According to HSE06, a Sc substitutional on Si paired with a vanadium substitutional on Si in 4H-silicon carbide (4H polytype, charge +1, spin 1/2, on the quasi-cubic site of Si and the quasi-cubic site of Si, about C1 symmetry, nucleus: V with 4 C at 1.83 to 1.93 Å, part of the defect, 5.13 Å from the atom with the most spin) (remark: transition-metal guests' couplings missed their lab check) has a ⁵¹V principal hyperfine parameter Aii closest to zero of 0.83 MHz, an A(⁵¹V) principal value (second largest in magnitude) of 1.49 MHz, a largest-magnitude principal value of the ⁵¹V hyperfine tensor of 1.92 MHz and an isotropic hyperfine coupling of vanadium-51 due to core polarisation of 1.19 MHz.